(11-20)-oriented VSnO2 surface (No. 166), t_film = 7.6 Å by HSE06 hybrid DFT (remark: doubtful) => vacuum work function 3.82 eV